With DFT-PBEsol, we obtain for a (010) slab of Ag<sub>2</sub>CuAl<sub>4</sub> [Imm2, No. 44] (9.6 Å film) an E<sub>surf</sub> of 1.17 J/m^2.

Calculations on a (010) slab of Pd<sub>2</sub>B [Pnnm, No. 58] (7.6 Å film) with DFT-r2SCAN yield an E<sub>surf</sub> of 1.71 J/m^2.

With MACE-MPA-0+D3(BJ) (machine-learned potential), we obtain for a (111) slab of Rb<sub>2</sub>ReCl<sub>6</sub> [Fm-3m, No. 225] (23.0 Å film) (remark: not the ground state) an E<sub>surf</sub> of 0.19 J/m^2.

Calculations on a (010) slab of Rh<sub>5</sub>Si<sub>3</sub> [Pbam, No. 55] (5.1 Å film) with DFT-PBEsol yield an E<sub>surf</sub> of 2.26 J/m^2.

With HISS, we obtain for the (11-20) surface of KInSbH [R3m] (11.3 Å film) (remark: doubtful: it includes the strain energy of another functional's geometry) an E<sub>surf</sub> of 0.42 J/m^2.

With MEAM (force field), we obtain for the (001) surface of Rh [Fm-3m] (5.7 Å film) an E<sub>surf</sub> of 2.91 J/m^2.

Calculations on the (100) surface of YTaO4 [I41md] (10.4 Å film) with DFT-r2SCAN yield an E<sub>surf</sub> of 0.92 J/m^2.

Calculations on the (110) surface of ZrTiMoPd [F-43m] (9.1 Å film) with EAM (force field) yield an E<sub>surf</sub> of 1.65 J/m^2.